Calculated properties

Si(100)-(2×1) passivated with one Br per dimer atom (two per dimer), etch step (*Si)SiBr3 → *SiBr + SiBr2(g) (SiBr2 leaving; once the site has reacted with 2 HBr), surface area of 1.18 nm² per cell | HSE06-D3(BJ)//r2SCAN+rVV10 with a ωB97M-V cluster correction (remark: r2SCAN+rVV10 missed its lab check on desorption; includes the strain of a crowded layer) | reaction energy (to the separated products) 0.60 eV | desorption energy of the gaseous product 0.57 eV
α-quartz silicon dioxide, bismuth atom occupying a silicon lattice site, total magnetic moment 1 μB for q = 0 and 0 μB for q = -1 | HSE06 | mass-weighted displacement ΔQ between the charge states (0/-1) 14.48 amu^½ Å | largest displacement of an atom between the charge states (0/-1) 1.59 Å
gas-phase dissociative electron attachment e⁻ + EtSH → CH3CH2S⁻ + H, parent molecule: ethanethiol | CCSD(T)//ωB97X-D3(BJ) (remark: not checked against measurements) | thermochemical threshold energy at 0 K 1.77 eV
β-Si3N4(0001) with 6.0 NH2 and 6.0 NH per nm², band of the antisymmetric N-H stretch of weakly hydrogen-bonded NH2 bonded to Hf and Si (one mode per cell) at the reacting site after the step N-HfCl3* + NH3 → N-HfCl2(NH2)* + HCl (earlier: HfCl4 binds at N-H and loses Cl as HCl), 1.5 nm² cell | rev-vdW-DF2 (remark: not checked against measurements; the product may have lower forms) | infrared intensity (per cell, field normal to the surface) 7.0 km/mol
clean (111) surface of Cu2O, reaction Cu* + HCOOH(g) → Cu(HCOO)* + H* (on O) at a top Cu atom (originally bonded to 1 O), surface area of 1.24 nm² per cell | RPBE//r2SCAN+rVV10 (remark: not checked against measurements) | reaction energy of the ligand's uptake -0.81 eV
gas-phase silylation reaction Ga(CH3)3 + SiHCl3 → Ga(SiCl3)(CH3)2 + CH4 | ωB97M-V//ωB97X-D3(BJ) (remark: not checked against measurements) | activation enthalpy at 298 K (from separated reactants, singlet path) 134.5 kJ/mol
wurtzite-phase Al0.67Sc0.33N (0001) layer between two grounded Zr (0001) contacts, t = 8 cation layers, cation-ordered alloy (minority species in zigzag chains), Zr (hcp) strained to lattice-match the film, monodomain state | r2SCAN+rVV10 (remark: not checked against measurements; an interface reacted) | out-of-plane electric field in the film (negative if it opposes the polarization) 0.2 MV/cm
SO2 adsorbate on a bare germanium (100) substrate, p(2×2) buckled-dimer surface, adsorbed without dissociation, 0.78/nm² | r2SCAN+rVV10 | deformation energy of the surface 0.54 eV | deformation energy of the adsorbate 0.71 eV | interaction energy of the deformed adsorbate and surface -2.71 eV | nonlocal dispersion term of the adsorption energy -0.20 eV | zero-point energy change on adsorption 0.03 eV | highest harmonic wavenumber of the adsorbate 1071 cm-1
Si(001) with an overlayer of Si4O5N2, Si atom (bonded to 4 Si at 2.35 to 2.44 Å; 3.8 Å from the defect's centre; 3.2 Å into the Si from the interface) at a Si vacancy (charge 0; 0.6 Å into the Si from the interface) in a stack | HSE06 ΔSCF (remark: atoms' shifts narrowly missed their lab check; one small model of the interface; atoms move off their sites; the frozen core made Si's shifts 12% too large in test molecules) | core-level Si 2p binding-energy shift (relative to the same atom without the defect) -0.03 eV
Al_i in amorphous SnO2, charge state +3, averaged over cells | r2SCAN (remark: not checked against measurements; a learned potential made the glass; a lower path may be missing) | barrier to migrate 10 Å from its lowest site 3.05 eV
transition state in the aqueous oxidation of the Si-Si bond of SiH2(SiH3)-SiH3 (a cluster model of silicon) by HOCl, 3 further explicit waters, etchant at 1 mol/L, one-step oxidation; at this point: 2 Si-O bonds form, Si-Si breaks, O-Cl breaks and 2 H transfers | B3LYP-D4/C-PCM | Si-Si distance (bond to the leaving group) 2.429 Å | magnitude of the imaginary frequency 372 cm-1 | Si-O distance (forming bond) 2.713 Å | angle between the forming bond and the bond to the leaving group 41 degrees
zinc-blende SiGe [F-43m], interstitial O next to interstitial O, an ordered alloy, charge 0, atom: Si with 2 O at 1.61 to 1.62 Å and 2 Ge at 2.35 Å, 1.6 Å from the defect | PBEsol ΔSCF on r2SCAN geometries (remark: such values missed their lab check; one k-point can split like atoms by about 0.3 eV; the frozen core may make Si's shifts 10 to 20% too large) | core-level Si 2p binding-energy shift (relative to the perfect crystal) 0.55 eV
monoclinic ZrO2 [P21/c], vacancy of O, on the O site with 3 Zr neighbours at a mean 2.09 Å, net spin 0 μB at charge +2 and 1 μB at charge +1 | HSE06 + one-dimensional multiphonon theory (remark: from an extrapolated curve; near or past the s-wave limit, so it only shows fast capture; such values missed their lab check badly, and real capture can be far faster) | direct multiphonon capture cross-section at 300 K (electron capture at charge +2) 1.8e-14 cm² | direct multiphonon capture cross-section at 150 K (electron capture at charge +2) 2.4e-14 cm² | direct multiphonon capture cross-section at 450 K (electron capture at charge +2) 1.6e-14 cm² | direct multiphonon capture coefficient at 300 K (electron capture at charge +2) 1.2e-07 cm³/s | activation energy of the capture cross-section near 300 K (electron capture at charge +2) -0.01 eV
the reaction CCHCHCHCHCC* + O* → CCHCHCCHCC* + OH* on Ru(10-15) | rev-vdW-DF2 (remark: the barrier may be far too high, as the path may not begin at the reactant's lowest pose) | C-H distance in the transition state (breaking bond) 1.43 Å | H-O distance in the transition state (forming bond) 1.23 Å | magnitude of the transition state's imaginary frequency (rigid slab) 1477 cm-1 | net Bader charge on the adsorbate in the transition state -2.20 e | zero-point correction to the forward barrier -0.21 eV
oxygen vacancy in amorphous gallium–zinc oxide (Ga:Zn atomic ratio 1:2), S6 (156-atom structural model) | HISS (remark: a learned potential made the glass; not checked against measurements; corrected for the glass's own relaxation) | transition level below conduction band (+2/0, between each charge's most stable site) 0.77 eV
otherwise adsorbate-free Si(001)-(2×1), reaction Cl* + H* → HCl(g) (recombinative desorption) at the two atoms of one dimer (Si-Cl and Sn-H), A = 2.36 nm² per surface cell | rev-vdW-DF2//r2SCAN+rVV10 (remark: not checked against measurements) | reaction energy (to the separated products) 1.79 eV | reaction energy (to the adsorbed products, before desorption) 1.47 eV | desorption energy of the gaseous product 0.31 eV
Mn solute at the Σ9 (221)[1-10] STGB in fcc Ir, Ir-site substitution, solute areal density 2.25 nm⁻² | r2SCAN + Landauer transport (remark: this method missed its lab check on pure metals' clean boundaries; what a magnetic solute adds depends strongly on the functional; may not be converged) | specific resistance added to the clean boundary's 0.131 fΩ m² | specific resistance 0.766 fΩ m² | mean electron reflection probability 60.0 % | Landauer conductance per area 0.7836 ×10¹⁵ S/m²
wurtzite indium(III) nitride [P6_3mc], magnesium atom occupying an indium lattice site, defect charge of -1 | PBEsol (remark: the host's gap nearly or wholly closes in this functional) | stretching force constant between Mg and N (the 4 nearest N) 4.1 eV/Å²
*SiHF → *SiF + *H over W(110) | harmonic transition-state theory on rev-vdW-DF2 (remark: this method missed its lab check on barriers) | log10 of the forward rate constant in s⁻¹ (200 °C) 12.9 | log10 of the forward rate constant in s⁻¹ (300 °C) 12.9 | log10 of the forward rate constant in s⁻¹ (400 °C) 13.0 | log10 of the backward rate constant in s⁻¹ (300 °C, per site at unit coverages) 9.2
gaseous WBr3 | ωB97M(2)//PBE0-D3(BJ) | energy of the broken-symmetry doublet relative to the quartet 54.6 kJ/mol
gallium(III) phosphide [F-43m], under uniaxial tension along [110], all other stress components relaxed | RPBE | true tensile stress (at 15% tensile strain) 12.2 GPa | true tensile stress (at 17.5% tensile strain) 13.1 GPa | true tensile stress (at 20% tensile strain) 13.8 GPa | true tensile stress (at 22.5% tensile strain) 14.2 GPa | true tensile stress (at 25% tensile strain) 14.4 GPa | true tensile stress (at 27.5% tensile strain) 14.3 GPa
gaseous BMe2(StBu), name: (tert-butanethiolato)dimethylborane | B2GP-PLYP-D3(BJ)//ωB97X-D3(BJ) (remark: not checked against measurements; the ion is at best metastable) | adiabatic electron affinity -0.63 eV | anion vertical detachment energy 0.28 eV
gas-phase reaction AlMe2Cl + HF → AlMe2F + HCl | transition-state theory on ωB97M-V//PBE0-D3(BJ) (remark: not checked against measurements; the saddle lies below the separated products; the reactants first form a complex; the barrier from the reactants' complex may be much higher) | log10 of the rate per molecule in s⁻¹ under 100 Pa of the co-reactant (200 °C) 6.5 | log10 of the rate per molecule in s⁻¹ under 100 Pa of the co-reactant (300 °C) 5.8 | log10 of the rate per molecule in s⁻¹ under 100 Pa of the co-reactant (400 °C) 5.3
a-Al2O3 (7.2 OH/nm²), reaction Mo(cht)(CO)3 → Mo(cht)(CO)2* + CO (Mo(cht)(CO)3 = tricarbonyl(cycloheptatriene)molybdenum) at a full inhibitor layer of (dimethylamino)trimethylsilane (bound by SiMe3(NMe2) + H* → SiC3H9* + C2H7N; 2.7 per nm²), less one molecule per cell,, at a gas pressure of 10 Pa, in a 1.11 nm² simulation cell | transition-state theory on HSE06-D3(BJ)//r2SCAN+rVV10 (remark: not checked against measurements; one patch of a glass that a learned potential made; the slab has a lower form; with estimated vibrations) | Arrhenius activation energy of desorption of the gaseous product (250 °C) 0.23 eV | log10 of the rate constant of desorption of the gaseous product in s⁻¹ (250 °C) 12.1
bare C54-TiSi2(001) surface relative to amorphous SiO2 (OH density 4.1 nm⁻²), initial uptake of tricarbonyl(trimethylenemethane)ruthenium after the inhibitor aniline (100 Pa; a layer with a one-molecule gap in each cell wherever it stays), 10 Pa precursor partial pressure | transition-state theory on rev-vdW-DF2//r2SCAN+rVV10 (no better than guessing on published processes) (remark: this method missed its lab check on sticking probabilities; first steps on ideal surfaces, not a film's selectivity; one patch of a glass that a learned potential made; the limits are for a further step that takes 1 s or no time; the reference surface relaxed to a lower form; the slab has a lower form; this approach missed its lab check on selectivity; uptake on TiSi2(001) is rough) | lower limit of log10 of the uptake rate on TiSi2(001) over that on SiO2 (150 °C) -17.3 | lower limit of log10 of the uptake rate on TiSi2(001) over that on SiO2 (250 °C) -16.8 | lower limit of log10 of the uptake rate on TiSi2(001) over that on SiO2 (350 °C) -16.3 | upper limit of log10 of the uptake rate on TiSi2(001) over that on SiO2 (150 °C) -7.8 | upper limit of log10 of the uptake rate on TiSi2(001) over that on SiO2 (250 °C) -4.3 | upper limit of log10 of the uptake rate on TiSi2(001) over that on SiO2 (350 °C) -1.6
clean GaAs(001) beta2(2x4), reaction PH3(g) → PH2* + H* (dissociative adsorption) at the two atoms of one dimer (bare As and bare As), top-layer dimer, 2.55 nm² cell | r2SCAN+rVV10 (remark: this method missed its lab check on barriers) | activation barrier (from the adsorbed state) 1.60 eV | transition-state energy (relative to the separated reactants) 0.80 eV | reverse barrier (from an intermediate) 1.09 eV
TiSi2 [Fddd], free-standing 0.47 nm diameter [100] nanowire, with a the shortest axis and c the longest, 6 atoms per repeat, as Ti2Si4 | r2SCAN (remark: partly reconstructed from the ideal cut; magnetic here, unlike the bulk, perhaps spuriously) | mean change in bond length on relaxing from the ideal cut -0.9 % | largest distance between nuclei across the wire 4.0 Å
reaction ring-C6* → chain-C6* on Al/Ni-terminated NiAl(110), chain-C6: a chain of bare carbon atoms, ring-C6: a ring of bare carbon atoms | harmonic transition-state theory on rev-vdW-DF2 (remark: this method missed its lab check on barriers) | log10 of the forward rate constant in s⁻¹ (200 °C) 6.7 | log10 of the forward rate constant in s⁻¹ (300 °C) 7.9 | log10 of the forward rate constant in s⁻¹ (400 °C) 8.8 | log10 of the backward rate constant in s⁻¹ (300 °C) -5.5
amorphous InGaZnO_x (In/Ga/Zn molar ratio 1/3/2), Ga atom (bonded to 4 O; 3.02 Å from the defect) at an O vacancy (charge +2; the missing O was bonded to 1 In, 1 Ga and 2 Zn; nearest metals In at 2.4 Å, Zn at 2.5 Å, Zn at 2.8 Å, Ga at 3.0 Å and Ga at 3.3 Å) | HSE06 on r2SCAN geometries (remark: such values missed their lab check; a learned potential made the glass) | quadrupole coupling C_Q of ⁷¹Ga 23.1 MHz
single gas-phase pair of neutral S and Pb atoms, zero of energy at infinitely separated atoms, lowest electronic state obtained | scalar-relativistic MP2 (remark: not checked against measurements; lacks spin-orbit coupling, which matters here) | interaction energy (1 Å apart) 154.4 eV | interaction energy (1.1 Å apart) 100.3 eV | interaction energy (1.2 Å apart) 65.77 eV | interaction energy (1.3 Å apart) 42.72 eV | interaction energy (1.4 Å apart) 26.94 eV | interaction energy (1.5 Å apart) 16.04 eV
gas-phase CF3⁺ formation via e⁻ + Sb(CF3)3 → Sb(CF3)2 + CF3⁺ + 2e⁻ | ωB97M-V//ωB97X-D3(BJ) (remark: not checked against measurements) | thermochemical threshold energy at 0 K 11.28 eV
RuF4 adsorbed on Al-terminated RuAl(100) precovered with 11.2 F per nm², 1.07 nm² cell | rev-vdW-DF2 (remark: the surface itself rearranges; the layer rearranges into a higher form than its reference, and a lower one may exist) | net Bader charge on the adsorbate -2.54 e | work function change on adsorption -0.55 eV | highest harmonic wavenumber of the adsorbate 485 cm-1